Computed values

According to r²SCAN, Bi2CuLa in P4/nmm has a formation energy per atom of -0.6 eV/atom.
According to r²SCAN, Co3Mn2VAs3 in Imm2 has a formation energy per atom of -0.3 eV/atom.
According to GGA-PBE, hexagonal Gd2O3 in P-3m1 has a formation energy per atom of -3.4 eV/atom. In experiments on Gd2O3 (Ia-3), the formation enthalpy is -1817.1 kJ/mol (298 K).
According to r2SCAN+rVV10, CuPbTeO4 in Cc has a formation energy per atom of -1.1 eV/atom.
According to r2SCAN+rVV10, VRb3Cl5 in Cmcm has a formation energy per atom of -2.1 eV/atom.
According to r²SCAN, CrZrB4 in P6/mmm has a formation energy per atom of -0.7 eV/atom.
At the GGA-PBE level, CrLiP2S6 in P2/c shows a formation energy per atom of -0.6 eV/atom.
At the r2SCAN+U level, cubic FeBaO3 shows a formation energy per atom of -2.2 eV/atom.
According to r²SCAN, digadolinium carbide (Gd2C) in R-3m has a formation energy per atom of -0.3 eV/atom.
At the r2SCAN+rVV10 level, CuC6N2H8Cl in C2/c shows a formation energy per atom of -0.1 eV/atom.
According to r²SCAN, RbFe2O6P in I-42d has a formation energy per atom of -2.0 eV/atom.
According to r2SCAN+rVV10, TcRb2I6 in P21/c has a formation energy per atom of -0.9 eV/atom.
At the r²SCAN level, CoV3B2 in Pmm2 shows a formation energy per atom of -0.6 eV/atom.
According to r²SCAN, Ta3Ti2C3N2 in R3m has a formation energy per atom of -1.1 eV/atom.
At the optB86b-vdW level, HfO2 in P4/nmm shows a formation energy per atom of -3.5 eV/atom. As measured, HfO2 (monoclinic, P21/c) has a formation enthalpy of -1144.7 kJ/mol (298 K).
At the r2SCAN+rVV10 level, Tl6InAs3 in P21/m shows a formation energy per atom of 0.0 eV/atom.
At the r2SCAN+rVV10 level, In2CaTe2I2 in P3m1 shows a formation energy per atom of -1.0 eV/atom.
At the r²SCAN level, CrMo2B2H in P4/mbm shows a formation energy per atom of -0.3 eV/atom.
According to r2SCAN+rVV10, N2H9AsO4 in P21/c has a formation energy per atom of -0.8 eV/atom. Experiment gives it a formation enthalpy of -1181.6 kJ/mol (single crystal, 298.15 K).
According to r²SCAN, HfGeTe in P4/nmm has a formation energy per atom of -0.7 eV/atom.
According to r²SCAN, IrMnAs in Pnma has a formation energy per atom of -0.3 eV/atom.
At the r²SCAN level, Be2CaN2 in Pnma shows a formation energy per atom of -1.1 eV/atom.
At the r²SCAN level, BaSb in C2/m shows a formation energy per atom of -1.2 eV/atom.
According to r²SCAN, δ1-lithium zinc orthophosphate has a formation energy per atom of -2.3 eV/atom.